DFT results

| formula | space group | system | theory | remark | electron work function [eV] |
|---|---|---|---|---|---|
| AuIr₂La₃Mg₃ (10-10) | #189 | 6.5 Å thick | HSE06 hybrid DFT | - | 2.67 |
| GaSbSe₂Te | - | Br at the Se position (Br(Se)) (2-fold site) in a sheet, site fraction 1/8 | DFT-LDA | doubtful | 5.31 |